Computed values

formula & system & theory & mean bond length from Mg to Cl [Å] & mean bond length from Mg to hydroxide [Å] & mean bond length from Mg to water [Å] & number of hydrogen bonds donated to the outer waters & number of hydrogen bonds accepted from the outer waters \\
\hline
uncharged aqueous species [MgCl(OH)(H2O)4] & octahedral, singlet & B3LYP-D4/C-PCM with 12 explicit outer waters & 2.587 & 2.034 & 2.123 & 7 & 6 \\